DFT results

HSE06 hybrid DFT gives a (110)-oriented ZnCrTi2 surface (space group P4/mmm, tetragonal) (10.8 Å film) a work function of 4.43 eV.
optPBE-vdW gives AlMn2O6 (space group P-31m, trigonal) a net magnetic moment of 0.56 μB/atom.
SevenNet-0 (machine-learned potential) predicts that Ga incorporated on the Ge sublattice (Ga_Ge) (site 3 of 3) in Co6LiGe6 (space group P-31m, trigonal) (1 in 18) has a substitution energy of 0.00 eV.
PBEsol+DMFT gives a neutral Co-on-Sc antisite (Co_Sc) in ZnCo4Sc (space group F-43m, cubic) (24-atom cell) a largest lasting moment of a d shell in the paramagnet of 1.193 μB and a largest instantaneous moment of a d shell of 1.738 μB.
r2SCAN meta-GGA predicts that Zn incorporated on the Pt sublattice (Zn_Pt) (site 2 of 3) in tetragonal AlPt3 (space group P4/mbm, tetragonal) (1 in 24) has a substitution energy of -0.48 eV.
PBEsol+DMFT predicts that Cd incorporated on the Cu sublattice (Cd_Cu) in CuNaRb2F6 (space group Fm-3m, cubic) (1 in 4) has a largest lasting moment of a d shell in the paramagnet of 1.769 μB and a largest instantaneous moment of a d shell of 1.822 μB.
r2SCAN meta-GGA predicts that As incorporated on the S sublattice (As_S) (5-fold site) in ZrBa6S8 (space group Fm-3m, cubic) (1 in 16) has a lattice constant a of 12.62 Å, a mean distance from the doped site to its nearest neighbour of 2.784 Å and a change in volume per atom of 0.907 %.
MACE-MPA-0 (machine-learned potential) predicts that IrBaSbO6 (space group P312, trigonal) has a lowest optical phonon at the zone centre (negative if imaginary) of 80.96 cm⁻¹.
PET-MAD-S 1.6 (machine-learned potential) predicts that Cu2ZnGeS2Te2 (space group Fmm2) has a volume of 22.7 Å³/atom.
r2SCAN meta-GGA predicts that a (110)-oriented W3Ta4Ti4 surface (space group C2/m, monoclinic) (8.9 Å film) has a work function of 4.35 eV.
DFT (PBEsol) gives As incorporated on the Mo sublattice (As_Mo) in tetragonal MoSrO4 (1 in 4) (remark: doubtful: two programs disagree under PBEsol) a substitution energy of 5.37 eV.
DFT-LDA predicts that a (0001)-oriented Al2CoFe4 surface (space group R-3m, rhombohedral) (5.8 Å film) has a net magnetic moment of 1.19 μB/atom.